Computed values

According to r²SCAN, the (130) face of tantalum tungsten silicide Ta11WSi24 in C2, monoclinic has a surface energy of 2.29 J/m². At the r²SCAN level, the (10-1) face of Pt8(SO4)7(SeO4) in C2, monoclinic shows a surface energy of 0.71 J/m². According to r²SCAN, the (110) face of Ti3W13 intermetallic in Pm-3m, cubic has a surface energy of 3.22 J/m². According to r²SCAN, the (21-30) face of platinum copper boride Pt9Cu3B5 in P-62m, hexagonal has a surface energy of 1.80 J/m². At the r²SCAN level, the (011) face of lanthanum nickel platinum boride LaNi2PtB in Imma, orthorhombic (no spin) shows a surface energy of 1.39 J/m². At the r²SCAN+U level, the (001) face of sodium magnesium chromium fluoride Na2MgCrF7 in Imma, orthorhombic shows a surface energy of 0.78 J/m². According to r²SCAN, the (11-20) face of CaCu5-type ThNi5 has a surface energy of 2.17 J/m². According to r²SCAN, the (010) face of KGd(CO3)2 in Pmc2_1, orthorhombic has a surface energy of 0.54 J/m². According to r²SCAN+rVV10, the (221) face of TiNbTc2 intermetallic in Fm-3m, cubic has a surface energy of 3.43 J/m². At the r²SCAN level, the (110) face of MgCuZn intermetallic in Imma, orthorhombic shows a surface energy of 1.37 J/m². According to r²SCAN+rVV10, the (10-14) face of calcium molybdenum oxide Ca3MoO6 in R3, rhombohedral (remark: may be polar) has a surface energy of 1.28 J/m². According to r²SCAN, the (111) face of dysprosium rhodium boride Dy2Rh6B in Fm-3m, cubic has a surface energy of 2.06 J/m².